According to r²SCAN, cubic hafnium(IV) nitride in I-43d, No. 220 has a shear modulus of 117 GPa and a Young's modulus of 297 GPa.

At the r2SCAN+U level, monoclinic Ti2VO6 in P21, No. 4 shows a shear modulus of 107 GPa and a Young's modulus of 272 GPa.

According to r2SCAN+U, monoclinic Li7Mn9Rh7O32 in Cm, No. 8 has a shear modulus of 64 GPa and a Young's modulus of 166 GPa.

At the r²SCAN level, orthorhombic indium oxyfluoride in Fddd, No. 70 shows a shear modulus of 64 GPa and a Young's modulus of 170 GPa.

At the r2SCAN+rVV10 level, orthorhombic CaPbSnGeTe4 in Pmmm, No. 47 shows a shear modulus of 29 GPa and a Young's modulus of 72 GPa.

At the r²SCAN level, LuCrCoSi2 in P4/nmm shows a shear modulus of 92 GPa and a Young's modulus of 225 GPa.

At the r²SCAN level, hexagonal Th8PaNi18Ir27 in P6/mmm, No. 191 shows a shear modulus of 99 GPa and a Young's modulus of 261 GPa.

At the r²SCAN level, rhombohedral Ti4CN3 in R-3m, No. 166 shows a shear modulus of 205 GPa and a Young's modulus of 498 GPa.

At the r²SCAN level, tetragonal NiPd11Tl4H3 in P4/mmm, No. 123 shows a shear modulus of 47 GPa and a Young's modulus of 128 GPa.

According to r²SCAN, cubic Mn4Zn3Ga in Im-3m, No. 229 has a shear modulus of 43 GPa and a Young's modulus of 110 GPa.

At the r²SCAN level, Rb8C2I3Br3 in R-3m shows a shear modulus of 6 GPa and a Young's modulus of 16 GPa.

According to r²SCAN, cubic LaNi3Tc4O12 in Im-3, No. 204 has a shear modulus of 88 GPa and a Young's modulus of 232 GPa.